DFT results

crystal & case & theory & remark & ¹⁷O C_Q [MHz] \\
\hline
amorphous InGaZnO4 with a low mass density of 5.24 g cm⁻³ & O atom (bonded to 2 In and 1 Ga; 3.12 Å from the defect) at interstitial H (charge -1; as H on metal; nearest metals Zn at 1.6 Å, Zn at 1.7 Å, Ga at 3.0 Å, In at 3.1 Å and Zn at 3.1 Å) & LAK on r²SCAN geometries & such values missed their lab check; a learned potential made the glass; usually not the lowest form at this charge; includes a lasting rearrangement of the glass; the sign means little, as η is near 1 & 4.07 \\